DFT results

DFT (r2SCAN) run on HgB4O7 in Pmn21, at 300 K finished: cutoff frequency for 50% of the phonon heat transport = 264 cm-1, cutoff frequency for 90% of the phonon heat transport = 567 cm-1
HSE06 with spin–orbit coupling run on O8SnZr3 in #121, CB electrons finished: maximum PF/τ at room temperature with a Seebeck coefficient of at least 100 μV/K in magnitude = 13 ×10¹⁰ W/(m K² s)
DFT (r2SCAN) run on AuBaSn3 in #107 finished: maximum phonon frequency = 161 cm-1, average phonon frequency = 91 cm-1, Debye temperature from the mean lattice vibrational frequency = 175 K, largest gap in the phonon spectrum = 0 cm-1, vibrational energy at 0 K = 17.0 meV atom⁻¹, constant-volume specific heat capacity at 298 K = 0.177 J/(g K)
DFT (r2SCAN) run on MnO6PtSr in #149 finished: one-dimensional r.m.s. amplitude of vibration of strontium atoms at 298 K = 0.092 Å, one-dimensional r.m.s. amplitude of vibration of manganese atoms at 298 K = 0.074 Å, one-dimensional r.m.s. amplitude of vibration of platinum atoms at 298 K = 0.068 Å, one-dimensional r.m.s. amplitude of vibration of oxygen atoms at 298 K = 0.094 Å
DFT (r2SCAN) run on K2O12P4Zn in #9 (remark: signs depend on the cell's orientation) finished: piezoelectric charge constant (d31) = 1.6 pC/N, piezoelectric charge constant (d32) = -0.5 pC/N, piezoelectric charge constant (d33) = -3.0 pC/N, piezoelectric charge constant (d35) = 5.5 pC/N
DFT (r2SCAN) run on BaO6TaV in #143 (remark: signs depend on the cell's orientation) finished: piezoelectric charge constant (d11) = -4.0 pC/N, piezoelectric charge constant (d14) = -9.5 pC/N, piezoelectric charge constant (d15) = 9.1 pC/N, piezoelectric charge constant (d22) = 5.0 pC/N, piezoelectric charge constant (d31) = 0.6 pC/N, piezoelectric charge constant (d33) = 2.9 pC/N
r²SCAN and HSE06 run on Cr3InMg2S8 in #166 finished: frequency of the strongest IR mode = 369 cm-1, IR intensity of the most intense mode = 1255 km/mol, ΣI_IR = 5056 km/mol, highest LO frequency of the IR-active modes = 407 cm-1
r²SCAN and r²SCAN+rVV10 run on Ge2SSe in #26 finished: clamped-ion dielectric permittivity ε(∞) = 11.8, ε_ion = 7.57, refractive index (RI) = 3.44, n_max − n_min = 0.124, sub-gap reflectivity R = 0.302, electronic contribution to the polarizability = 16.7 Å³ per formula unit
r²SCAN+U run on Mg5Ni3O8 in #166, 600 K finished: cutoff frequency for 50% of the phonon heat transport = 110 cm-1, cutoff frequency for 90% of the phonon heat transport = 347 cm-1
DFT (r2SCAN) run on SrMnAsF in P4/nmm, at 300 K finished: lattice component of thermal conductivity (κl) = 6.8 W/(m·K), phonon thermal conductivity of the isotopically pure crystal = 6.8 W/(m·K), phonon thermal conductivity for a grain size of 100 nm = 4.5 W/(m·K), lattice thermal diffusivity αL = 3.4 mm²/s, CV = 2.00 MJ/(m³ K), heat-capacity-weighted mean anharmonic linewidth relative to frequency (%) = 1.2
DFT (r2SCAN) run on scheelite-type potassium pertechnetate in #88 finished: K c-axis RMS displacement at 298 K = 0.136 Å, rms vibrational amplitude of potassium in a direction perpendicular to c at 298 K = 0.149 Å, Tc c-axis RMS displacement at 298 K = 0.128 Å, rms vibrational amplitude of technetium in a direction perpendicular to c at 298 K = 0.122 Å, O c-axis RMS displacement at 298 K = 0.160 Å, rms vibrational amplitude of oxygen in a direction perpendicular to c at 298 K = 0.158 Å
r²SCAN with spin–orbit coupling run on iridium diselenide in #62, CB electrons (remark: The undoped crystal's own electrons and holes change the coefficient by 10 μV/K or more up to 10²¹ per cm³ at 300 K, up to 10²¹ at 600 K and up to 10²¹ at 900 K, and the second set's often at heavier doping and lower temperature too. Those values, of which some even have their sign reversed, hang on the overlap, and on giving electrons and holes the same relaxation time. r2SCAN can close a real gap. HSE06 gives these bands no gap) finished: thermoelectric power at 900 K and a carrier density of 1e+18 cm⁻³ = 16 uV/K, thermoelectric power at 900 K and a carrier density of 1e+19 cm⁻³ = 15 uV/K, thermoelectric power at 900 K and a carrier density of 1e+20 cm⁻³ = 13 uV/K, thermoelectric power at 900 K and a carrier density of 1e+21 cm⁻³ = -8 uV/K
DFT (r2SCAN) run on K2GdF5 in Pnma finished: one-dimensional r.m.s. amplitude of vibration of potassium atoms at 298 K = 0.126 Å, one-dimensional r.m.s. amplitude of vibration of gadolinium atoms at 298 K = 0.092 Å, one-dimensional r.m.s. amplitude of vibration of fluorine atoms at 298 K = 0.126 Å
DFT (r2SCAN) run on O3Sr2Zn in #15 finished: calculated min. direct gap = 3.14 eV
HSE06 with spin–orbit coupling run on 6H-Ba4O9Ta2 in #176, CB electrons finished: (S²σ/τ)_max at room temperature = 15 ×10¹⁰ W/(m K² s), (S²σ/τ)_max at T = 600 K = 27 ×10¹⁰ W/(m K² s), (S²σ/τ)_max at T = 900 K = 33 ×10¹⁰ W/(m K² s)
r²SCAN with spin–orbit coupling run on La3N2Sb in #59 (remark: The undoped crystal's own electrons and holes change the coefficient by 10 μV/K or more up to 10¹⁸ per cm³ at 300 K, up to 10¹⁹ at 600 K and up to 10²⁰ at 900 K, and the second set's often at heavier doping and lower temperature too. Those values hang on the gap, and on giving electrons and holes the same relaxation time. r2SCAN usually makes a gap too narrow. HSE06 gives these bands a gap of 0.25 eV) finished: a-axis Seebeck coefficient αa (undoped, T = 300 K) = -1 uV/K, a-axis Seebeck coefficient αa (undoped, T = 600 K) = 58 uV/K, a-axis Seebeck coefficient αa (undoped, T = 900 K) = 72 uV/K, Sb (undoped, 300 K) = -104 uV/K, Sb (undoped, 600 K) = -109 uV/K, Sb (undoped, 900 K) = -95 uV/K
hybrid DFT (HSE06) run on Bi2Ge3O9 in #176 finished: clamped-ion dielectric permittivity ε(∞) = 3.57, refractive index (RI) = 1.89, n_max − n_min = 0.037, sub-gap reflectivity R = 0.095, electronic contribution to the polarizability = 23.1 Å³ per formula unit
r²SCAN with spin–orbit coupling run on Ca5Ge3 in #140, hole carriers (remark: The undoped crystal's own electrons and holes change the coefficient by 10 μV/K or more up to 10²¹ per cm³ at 300 K, up to 10²¹ at 600 K and up to 10²¹ at 900 K, and the second set's often at heavier doping and lower temperature too. Those values, of which some even have their sign reversed, hang on the overlap, and on giving electrons and holes the same relaxation time. r2SCAN can close a real gap. HSE06 gives these bands no gap) finished: (S²σ/τ)_max at room temperature = 2.7 ×10¹⁰ W/(m K² s), (S²σ/τ)_max at T = 600 K = 2.2 ×10¹⁰ W/(m K² s), (S²σ/τ)_max at T = 900 K = 0.28 ×10¹⁰ W/(m K² s)
hybrid DFT (HSE06) run on DyAsS in Pnma finished: S_undoped(300 K) with DOS scattering = -4 uV/K, S_undoped(600 K) with DOS scattering = 48 uV/K, S_undoped(900 K) with DOS scattering = 48 uV/K
r²SCAN+U run on Ba2Fe3O8Y in #123, 300 K finished: κ-weighted median phonon group velocity for transport along the most conductive direction = 2.7 km s⁻¹, median heat-carrier lifetime in the most thermally conductive direction = 5.2 ps
r²SCAN+U run on AlCoLa2O6 in #148 (remark: without LO-TO splitting) finished: highest phonon wavenumber at q = 0 (without LO–TO splitting) = 761 cm-1
DFT (r2SCAN) run on GeMn2 in #194 finished: Mn c-axis RMS displacement at 298 K = 0.095 Å, rms vibrational amplitude of manganese in a direction perpendicular to c at 298 K = 0.092 Å, Ge c-axis RMS displacement at 298 K = 0.095 Å, rms vibrational amplitude of germanium in a direction perpendicular to c at 298 K = 0.086 Å
r²SCAN+U run on Mg4MnO5 in #12, 300 K finished: median mean free path (MFP) of heat-conducting phonons = 47 nm, median speed of heat-carrying phonons = 5.2 km s⁻¹, median τph (heat carriers) = 8.4 ps
r²SCAN with spin–orbit coupling run on CdMgO4Zn2 in #121 finished: σaa/τ at zero doping and T = 900 K = 0.0025 ×10¹⁸ per Ω m s, undoped electrical conductivity over relaxation time along the c axis at 900 K = 0.0025 ×10¹⁸ per Ω m s
HSE06 with spin–orbit coupling run on beta-cesium lead bromide, CB electrons finished: (S²σ/τ)_max at room temperature = 1.8 ×10¹⁰ W/(m K² s), (S²σ/τ)_max at T = 600 K = 5.2 ×10¹⁰ W/(m K² s), (S²σ/τ)_max at T = 900 K = 11 ×10¹⁰ W/(m K² s)
HSE06 with spin–orbit coupling run on Ag3PSe4 in Pmn21, holes finished: (S²σ/τ)_max at room temperature = 14 ×10¹⁰ W/(m K² s), (S²σ/τ)_max at T = 600 K = 28 ×10¹⁰ W/(m K² s), (S²σ/τ)_max at T = 900 K = 35 ×10¹⁰ W/(m K² s)
HSE06 with spin–orbit coupling run on GaP3Sr3 in #64 finished: a-axis Seebeck coefficient αa (undoped, T = 900 K) = -336 uV/K, Sb (undoped, 900 K) = -280 uV/K, undoped thermopower at 900 K with ∇T along c = -291 uV/K
HSE06 with spin–orbit coupling run on Na3NpO4(OH)2 in Fdd2, electrons (remark: The electrons are so heavy that they may hop rather than move in bands, which the calculation assumes) finished: (S²σ/τ)_max at room temperature = 0.31 ×10¹⁰ W/(m K² s), (S²σ/τ)_max at T = 600 K = 0.16 ×10¹⁰ W/(m K² s), (S²σ/τ)_max at T = 900 K = 0.11 ×10¹⁰ W/(m K² s)
hybrid DFT (HSE06) run on BiCr2O6Sc in #146 finished: clamped-ion dielectric permittivity ε(∞) = 5.43, refractive index (RI) = 2.33, n_max − n_min = 0.035, sub-gap reflectivity R = 0.160, electronic contribution to the polarizability = 16.0 Å³ per formula unit
hybrid DFT (HSE06) run on Tl2Se3 in C2/c finished: clamped-ion dielectric permittivity ε(∞) = 12.8, refractive index (RI) = 3.58, n_max − n_min = 0.807, sub-gap reflectivity R = 0.317, electronic contribution to the polarizability = 26.2 Å³ per formula unit
r²SCAN with spin–orbit coupling run on ilmenite-type LiAsO3 in R-3, electrons finished: (S²σ/τ)_max at room temperature = 3.1 ×10¹⁰ W/(m K² s), (S²σ/τ)_max at T = 600 K = 8.5 ×10¹⁰ W/(m K² s), (S²σ/τ)_max at T = 900 K = 15 ×10¹⁰ W/(m K² s)
r²SCAN+U run on Mn5O8 in #12, 300 K finished: 50% quantile of the κL-weighted phonon frequency distribution for a 100 nm grain size = 107 cm-1, 90% quantile of the κL-weighted phonon frequency distribution for a 100 nm grain size = 293 cm-1